DFT results

We ran r2SCAN on Y₃Ni₂In₃ (space group #189) and found that its mean Bader charge on yttrium atoms is 1.56 e, its mean Bader charge on nickel atoms is -1.27 e and its mean Bader charge on indium atoms is -0.71 e.
We ran r2SCAN on Y2Ti3Si4 (space group P21/c) and found that its mean Bader charge on yttrium atoms is 1.55 e, its mean Bader charge on titanium atoms is 1.20 e and its mean Bader charge on silicon atoms is -1.68 e.
We ran r2SCAN on PbZn₂(BO₃)₂ (space group #56) and found that its mean Bader charge on lead atoms is 1.44 e, its mean Bader charge on zinc atoms is 1.36 e, its mean Bader charge on boron atoms is 2.41 e and its mean Bader charge on oxygen atoms is -1.50 e.
We ran r2SCAN on BaMg₄Sn₈ (space group #139) and found that its mean Bader charge on barium atoms is 1.21 e, its mean Bader charge on magnesium atoms is 1.43 e and its mean Bader charge on tin atoms is -0.87 e.
When Sr₂InTeO₆ (space group #14) is calculated with r2SCAN, the mean Bader charge on strontium atoms is 1.64 e, the mean Bader charge on indium atoms is 1.89 e, the mean Bader charge on tellurium atoms is 2.86 e and the mean Bader charge on oxygen atoms is -1.34 e.
We ran r2SCAN+rVV10 on In₃TeI₇ (space group #156) and found that its mean Bader charge on indium atoms is 1.15 e, its mean Bader charge on tellurium atoms is -0.44 e and its mean Bader charge on iodine atoms is -0.43 e.
When Sc₆PSe₂S₃ (space group #12) is calculated with r2SCAN, the mean Bader charge on scandium atoms is 1.63 e, the mean Bader charge on phosphorus atoms is -2.02 e, the mean Bader charge on selenium atoms is -1.44 e and the mean Bader charge on sulfur atoms is -1.62 e.
We ran r2SCAN+rVV10 on C14H21BrO3 (space group P21) and found that its mean Bader charge on carbon atoms is 0.11 e, its mean Bader charge on hydrogen atoms is 0.04 e, its mean Bader charge on oxygen atoms is -0.78 e and its mean Bader charge on bromine atoms is -0.20 e.
When MgZn₂Al (space group #63) is calculated with r2SCAN, the mean Bader charge on magnesium atoms is 1.58 e, the mean Bader charge on zinc atoms is -0.92 e and the mean Bader charge on aluminum atoms is 0.25 e.
We ran r2SCAN on Ti4Cu3Au (space group P4mm) and found that its mean Bader charge on titanium atoms is 0.80 e, its mean Bader charge on copper atoms is -0.62 e and its mean Bader charge on gold atoms is -1.35 e.
We ran r2SCAN on SrAgSn4 (space group P21/m) and found that its mean Bader charge on strontium atoms is 1.38 e, its mean Bader charge on silver atoms is -0.44 e and its mean Bader charge on tin atoms is -0.23 e.
When Li₂SrSnS₄ (space group #121) is calculated with r2SCAN, the mean Bader charge on lithium atoms is 0.89 e, the mean Bader charge on strontium atoms is 1.59 e, the mean Bader charge on tin atoms is 1.61 e and the mean Bader charge on sulfur atoms is -1.25 e.
We ran r2SCAN on Ca₃Ni₃Al (space group #63) and found that its mean Bader charge on calcium atoms is 1.27 e, its mean Bader charge on nickel atoms is -1.52 e and its mean Bader charge on aluminum atoms is 0.75 e.
We ran r2SCAN+rVV10 on RbCuVTe3 (space group P21/m) and found that its mean Bader charge on rubidium atoms is 0.78 e, its mean Bader charge on copper atoms is 0.18 e, its mean Bader charge on vanadium atoms is 1.20 e and its mean Bader charge on tellurium atoms is -0.72 e.
When La₅Ru₂Ga (space group #140) is calculated with r2SCAN, the mean Bader charge on lanthanum atoms is 1.01 e, the mean Bader charge on ruthenium atoms is -1.65 e and the mean Bader charge on gallium atoms is -1.77 e.
When Mo2CrGe (space group P42/mmc) is calculated with r2SCAN, the mean Bader charge on molybdenum atoms is 0.14 e, the mean Bader charge on chromium atoms is 0.45 e and the mean Bader charge on germanium atoms is -0.73 e.